Computed values

DFT (r2SCAN) gives tetragonal Fe<sub>8</sub>Mn (space group I4/mmm, tetragonal) an elongation of the equilibrium shape of 1.01, a flatness of the equilibrium shape of 1, a share of the equilibrium shape on its main form of face of 23 %, a mean surface energy of the equilibrium shape of 2.378 J/m², a formation energy of a 5 nm particle of 0.265 eV per atom and a sphericity of the equilibrium shape of 0.97.

DFT (r2SCAN) gives tetragonal BaC<sub>2</sub> (space group I4/mmm, tetragonal) an elongation of the equilibrium shape of 1.11, a flatness of the equilibrium shape of 1, a share of the equilibrium shape on its main form of face of 69 %, a mean surface energy of the equilibrium shape of 0.36 J/m² and a formation energy of a 5 nm particle of -0.010 eV per atom.